Formula  Space group  Case  Functional  Remark  Result
Tl2Ba5Mn5(SO4)12  P2  -  r²SCAN+U  -  crystal density 4.03 g cm⁻³; formation energy with respect to competing phases 28 meV per atom
MnZn5Sn5SiSb3As9  P1  -  r²SCANh  -  magnetic moment 0.0 μ_B/atom
Ga₆In₈O₂₁  P6₃/m  -  the study of doping limits (r²SCAN, against HSE06's band edges)  -  p-type doping limit above the VBM 0.98 eV; n-type doping limit below the conduction band minimum -1.69 eV
NaZr2N3  C2/m  (131) surface  r2SCAN  -  VBM depth below vacuum 3.9 eV
MoSc₂₃TeSe₂₃S₂₄  P1  -  r2SCAN  -  G 31 GPa; Young's modulus 79 GPa
Au₅Na  P6/mmm  -  r2SCAN  -  crystal density 13.62 g cm⁻³; formation energy with respect to competing phases -13 meV per atom; cohesive energy per atom 3.24 eV per atom; electronic density of states at the Fermi level N(E_F) 0.22 per eV per atom
Ni₄ScSi  P6₃/mmc  -  r2SCAN  -  crystal density 6.73 g cm⁻³; formation energy with respect to competing phases 121 meV per atom; cohesive energy per atom 5.01 eV per atom; electronic density of states at the Fermi level N(E_F) 0.81 per eV per atom
Sr3Mg4ON4  C2/m  (10-1) surface  r2SCAN  -  VBM depth below vacuum 3.0 eV
Na₇C₁₈(BH₄)₃  P3m1  -  r²SCAN+rVV10  -  atomic volume 10 Å3/atom
AlMg₂CaSrLiN₄  P2/m  -  DD-RSH-CAM with spin-orbit coupling  -  calculated band gap 4.1 eV
YPb₆Te₇  R3̄  -  r²SCAN+rVV10  -  atomic volume 34 Å3/atom
michenerite (PdBiTe)  -  (100) surface plane  r2SCAN  -  surface energy per unit area 0.5 J m⁻²
NaLi3Mo6Se8  R-3  -  HSE06  -  calculated minimum direct energy gap 2.10 eV; calculated E_g^SOC 2.03 eV
LiP₃  P2₁/m  -  r²SCAN+rVV10  -  formation energy -0.3 eV per atom
Hf₂CdCaO₆  R3  -  r2SCAN  -  crystal density 7.80 g cm⁻³; formation energy with respect to competing phases 22 meV per atom; cohesive energy per atom 6.49 eV per atom
Pd₃NiSi₄  Pm  -  r2SCAN  -  formation energy -0.5 eV per atom
Zr₂SrCN₂  P3̄m1  (011̄1) surface plane  r2SCAN  -  work function 1.7 eV
KGe₅P₇  P2/m  -  HSE06  -  calculated band gap 0.8 eV
W₃Mg₄TeO₁₆  P2  (211̄) surface plane  r2SCAN  -  surface energy per unit area 0.9 J m⁻²
IrOsSiP₇  P2₁  -  r2SCAN  -  G 118 GPa; Young's modulus 286 GPa
LaNaOTe  P4/nmm  -  r²SCAN+rVV10  -  B_0 56 GPa
Tl₂Ge₅S₆  P2₁  -  HSE06  -  calculated band gap 0.6 eV
TiZnN₂  Cc  (130) surface plane  r²SCAN+rVV10  may be polar  surface energy per unit area 2.0 J m⁻²
Ca4SiTe2  I-42d  neutral Te vacancy, Te-rich  r2SCAN  -  energy of formation 4.2 eV